Simulation summary

Co₃Pt (Pmmn, no. 59) by DFT-r2SCAN -> magnetic moment per atom 1.5 μB per atom
WMoOBr₃Cl₄ (P1, no. 1) by r2SCAN+rVV10 -> magnetic moment per atom 0.0 μB per atom
KBa2InS4 (Ama2) by r2SCAN+rVV10 -> magnetic moment per atom 0.0 μB per atom
LiMn₄O₅ (C2/m, no. 12) by DFT-r2SCAN -> magnetic moment per atom 0.0 μB per atom
BaAg₄Te₃ (P4/mmm, no. 123) by HSEsol -> magnetic moment per atom 0.0 μB per atom
Ce₃Y₄O₁₂ (R3, no. 146) by DFT-r2SCAN -> magnetic moment per atom 0.0 μB per atom
strontium selenogallate (SrGa₂Se₄) (I4̄, no. 82) by r2SCAN+D3 -> magnetic moment per atom 0.0 μB per atom
Bi2TeS2 (Immm) by r2SCAN+D4 -> magnetic moment per atom 0.0 μB per atom
Y₂CoAlO₆ (P2₁/c, no. 14) by DFT-PBE -> magnetic moment per atom 0.0 μB per atom
MgFe₂F₆ (C2/m, no. 12) by r2SCAN+U -> magnetic moment per atom 0.4 μB per atom
CuFeCl4 (P-42c) by r2SCAN+U -> magnetic moment per atom 0.0 μB per atom
BaTm₂O₄ (Fd3̄m, no. 227) by r2SCAN+rVV10 (remark: 4f moments left out) -> magnetic moment per atom 0.0 μB per atom
LiNdPb₆ (P4mm, no. 99) by DFT-r2SCAN (remark: 4f moments left out) -> magnetic moment per atom 0.0 μB per atom
Ce₂ScCo₆ (P3̄m1, no. 164) by DFT-PBE -> magnetic moment per atom 0.3 μB per atom
TlCo₂SbO₆ (P312, no. 149) by DFT-r2SCAN -> magnetic moment per atom 0.0 μB per atom
Ta₂BCl₂ (P3̄m1, no. 164) by r2SCAN+rVV10 -> magnetic moment per atom 0.0 μB per atom
LiVSiO₄ (Cmcm, no. 63) by r2SCAN+U -> magnetic moment per atom 0.0 μB per atom
Na₂CdSe₂ (P3m1, no. 156) by r2SCAN+rVV10 -> magnetic moment per atom 0.0 μB per atom
LaCo₂Al₃ (P6/mmm, no. 191) by DFT-r2SCAN -> magnetic moment per atom 0.0 μB per atom
UWO6 (C2/c) by DFT-r2SCAN -> magnetic moment per atom 0.0 μB per atom
CaEu(CO₃)₂ (R3̄, no. 148) by DFT-r2SCAN (remark: the magnetic order is undecided) -> magnetic moment per atom 0.7 μB per atom
Cs3Sb7 (Cm) by HSEsol -> magnetic moment per atom 0.0 μB per atom
Cu4TiS4 (I-42m) by DFT-PBE -> magnetic moment per atom 0.0 μB per atom
RbAlH₂ (Pnma, no. 62) by DFT-r2SCAN -> magnetic moment per atom 0.0 μB per atom